Calculated properties

* Cs4Pb4I9Br3 (space group Pm): PBEsol formation energy -1.26 eV/atom
* Fr2PoCl4Br2 (space group I4/mmm): PBEsol formation energy -1.37 eV/atom
* Y6Co3Pd2AuC3 (space group C2/m): OFR2 (remark: doubtful: it includes the strain energy of another functional's geometry) formation energy -0.63 eV/atom
* Nb4N5 (space group I4/m): r2SCAN formation energy -1.29 eV/atom